{"compound": "hexagonal La2O3", "space_group": "No. 164", "system": "Y_La–Si_La pair, net charge +1, C1 with pseudo-Cs symmetry", "method": "PBEsol at r2SCAN's lattice", "average distance between the defect Si atom and 4 neighboring O atoms [Å]": 1.669}